- MgCd2Zn5O8 in Pm, neutral Cd vacancy (site 1 of 2), 32-atom cell, from the pure elements: optPBE-vdW (remark: doubtful: it includes the strain energy of another functional's geometry) formation energy E_f 4.2 eV
- FePt2(001) surface in I4_1/amd, 11.5 Å film: PET-OMat-S (machine-learned potential) surface energy 2.3 J m-2
- ZrTaIr2 in P4/mmm: HSE06 electronic DOS in a window of about ±0.4 eV centered on the Fermi energy 0.540 states/eV per atom
- KLi2F3(100) surface in I4/mmm, 3.8 Å film: r²SCAN+D3(BJ) surface energy 0.6 J m-2
- BaMg9Al3 in P-1, neutral point defect V_Al (next to 10 Mg), 26-atom cell, from the pure elements: r2SCAN (remark: doubtful) formation energy E_f 0.9 eV
- Ti3In2Se6 in C2/m, (010) surface, 16.0 Å film: r2SCAN mean NN distance 2.613 Å, geometric slab thickness excluding atomic radii 14.98 Å, smallest interatomic separation 2.401 Å
- CuCr2Te4 in I4_1/amd, point defect Ga_Cu, 1 in 4: HSE06 electronic DOS in a window of about ±0.4 eV centered on the Fermi energy 0.181 states/eV per atom, spin polarisation near the Fermi level 22.71 %, total spin moment per cell 23.05 Bohr magnetons, maximum atom-resolved spin moment 3.363 Bohr magnetons
- WIr7 in Fm-3m, neutral point defect V_Ir (next to 12 Ir), 32-atom cell: PBEsol electronic DOS in a window of about ±0.4 eV centered on the Fermi energy 0.757 states/eV per atom
- In8PAs3Sb4 in Pm, neutral point defect As_Sb (site 4 of 4), 32-atom cell, from the pure elements: r²SCAN+SOC (remark: doubtful: it includes the strain energy of another functional's geometry) formation energy E_f -0.3 eV
- Ag5In4 in P-1, neutral Ag-on-In antisite (next to 9 Ag and 3 In), 36-atom cell, In-rich: r2SCAN formation energy E_f 0.0 eV
- CdO in R3m, Cu substituting for Cd (site 2 of 3), 1 in 21: LDA (remark: doubtful) total spin moment per cell 0.000 Bohr magnetons, maximum atom-resolved spin moment 0.000 Bohr magnetons
- CoAlCl6, neutral point defect V_Co in a sheet, 32-atom cell: HISS calculated widest band gap in the vicinity of the Fermi level 2.966 eV, calculated HOMO-LUMO energy gap ΔEHL 0.345 eV, total spin moment per cell 3 Bohr magnetons, maximum atom-resolved spin moment 0.368 Bohr magnetons